DFT results

DFT (r2SCAN) predicts that ordered LaZn1.5Hg2.5 in C2, #5 has an energy of formation of -0.35 eV/atom.

SevenNet-0 (machine-learned potential) gives Co2Cu7Sn3 intermetallic in P3m1, #156 an energy of formation of 0.06 eV/atom.